Simulation summary

Compound  Space group  Method  Remark  Result
Y4ZnAl3  P4/mmm  PBEsol  -  elastic constant C33 94.53 GPa; elastic constant C44 68.96 GPa; Poisson's ratio (Hill average) 0.248; longitudinal speed of sound in a polycrystal 5.164 km/s; transverse speed of sound in a polycrystal 2.987 km/s; elastic Debye temperature 349.8 K
PdInAgCu  P4mm  HSE06  doubtful: the cell is unstable against strain in DFT  elastic constant C11 96.23 GPa; elastic constant C12 109.6 GPa; elastic constant C13 90.49 GPa; elastic constant C33 130.6 GPa; elastic constant C44 38.63 GPa
Ti6O  P-31m  LDA  -  density of states within about 0.2 eV of the Fermi level 0.741 states/eV per atom
TiMoCN  P-3m1  r²SCAN  -  density of states within about 0.2 eV of the Fermi level 0.558 states/eV per atom
MgZnSi2P4  I-4  WC  -  formation energy -0.36 eV per atom
Mg2Cd3S3Se2  R3m  PBEsol  -  lowest optical phonon at the zone centre (negative if imaginary) 26.68 cm⁻¹
CsNa2LaCl6  R3  PBEsol  -  shear modulus (Hill average) 5.69 GPa; Young's modulus (Hill average) 15.12 GPa; elastic constant C11 22.92 GPa; elastic constant C12 12.80 GPa; elastic constant C13 10.29 GPa; elastic constant C33 20.29 GPa
AuBeAs  P63mc  r²SCAN  -  density 9.042 g/cm³; mean distance to the nearest neighbour 2.326 Å; lattice constant a 4.241 Å; lattice constant c 6.625 Å; mean distance from the Au site to its 14 nearest neighbours 3.135 Å
NiWS4  P2/c  r²SCAN  without LO-TO splitting  highest zone-center phonon frequency 427 cm⁻¹
TlPN2  Fd-3m  GAM  -  volume 13.4 Å³ per atom
Lu2S2Se  Immm  r²SCAN  -  lattice constant a 3.923 Å; lattice constant b 5.277 Å; lattice constant c 12.38 Å; density 6.391 g/cm³; mean distance to the nearest neighbour 2.691 Å; mean distance from Se to its 4 nearest neighbours 2.801 Å
ZnZr6Sn  P-6m2  HSE06  -  density of states within about 0.2 eV of the Fermi level 0.503 states/eV per atom